With PBEsol, we obtain for cubic Mg<sub>6</sub>TiO<sub>8</sub> in Fm-3m a theoretical energy band gap of 3.62 eV. With HISS, we obtain for L12 Fe<sub>3</sub>Ga in Pm-3m a theoretical energy band gap of 0.00 eV. Calculations on rhombohedral Pb<sub>2</sub>CdSnTe<sub>4</sub> in R3m (under uniaxial strain of -1% in the [0001] direction) with GW (G0W0@PBE) yield a theoretical energy band gap of 0.42 eV. Calculations on trigonal Cu<sub>2</sub>Al<sub>3</sub> in P-3m1 with HSE12 yield a theoretical energy band gap of 0.00 eV. Calculations on trigonal Pb<sub>3</sub>Hg<sub>3</sub>S<sub>2</sub>Te<sub>4</sub> in P3m1 with PBEsol+D3(BJ) yield a theoretical energy band gap of 0.00 eV. With GW (G0W0@PBE), we obtain for hexagonal MgHCl in P6<sub>3</sub>/mmc (under biaxial strain of +2.25% in the (11-20) plane) a theoretical energy band gap of 5.42 eV. Calculations on HfIrAu in Cmcm with r2SCAN+rVV10 yield a theoretical energy band gap of 0.00 eV. With rSCAN, we obtain for KHgN3O6 in R3 a theoretical energy band gap of 1.80 eV.